First-principles data

a free-standing (001) film of 6 cation layers cut from polar orthorhombic (Pca21) ZrO2, polar axis c, 1×2 cell, with 3 × (F⁻ added on the positive face and O replaced by F on the negative face) per 53 Å² cell by r²SCAN+rVV10 (remark: not checked against measurements) → effective coordination number in cation layer 1 (counted from the polarization's positive face) 5.8, effective coordination number in cation layer 2 (counted from the polarization's positive face) 6.7, effective coordination number in cation layer 3 (counted from the polarization's positive face) 6.7, effective coordination number in cation layer 4 (counted from the polarization's positive face) 6.7, effective coordination number in cation layer 5 (counted from the polarization's positive face) 6.6, effective coordination number in cation layer 6 (counted from the polarization's positive face) 5.7
free-standing (112) slab of tetragonal (P42/nmc) Hf0.5Zr0.5O2 with 8 cation layers, indexed on a 3.6 × 3.6 × 5.2 Å cell, Hf and Zr in alternate planes, bare by r²SCAN+rVV10 (remark: not checked against measurements; the film left that phase as it relaxed, and what it became depends on the search) → effective coordination number in cation layer 1 (counted from the surface, mean of both faces) 5.3, effective coordination number in cation layer 2 (counted from the surface, mean of both faces) 6.6, effective coordination number in cation layer 3 (counted from the surface, mean of both faces) 6.9, effective coordination number in cation layer 4 (counted from the surface, mean of both faces) 6.8
polar o-phase (Pca21) HfO2 (001) film with 8 layers of metal ions and vacuum on both sides, polar axis c, 1×2 cell, with 1 × (O²⁻ added on the positive face and O²⁻ taken off on the negative face) per 52 Å² cell by r²SCAN+rVV10 (remark: not checked against measurements) → effective coordination number in cation layer 1 (counted from the polarization's positive face) 4.8, effective coordination number in cation layer 2 (counted from the polarization's positive face) 6.6, effective coordination number in cation layer 3 (counted from the polarization's positive face) 6.9, effective coordination number in cation layer 4 (counted from the polarization's positive face) 6.8, effective coordination number in cation layer 5 (counted from the polarization's positive face) 6.8, effective coordination number in cation layer 6 (counted from the polarization's positive face) 6.8